{"formula": "InGaZnO4 quenched into the amorphous state at 270 K ps⁻¹", "case": "O atom (bonded to 1 In, 1 Ga and 1 Zn at 1.82 to 2.11 Å), quenched sample no. 5, free of defects", "xc": "r2SCAN with semicore states", "remark": "such values missed their lab check; a learned potential made the glass", "¹⁷O quadrupole coupling C_Q (eQV_zz/h) [MHz]": 4.75}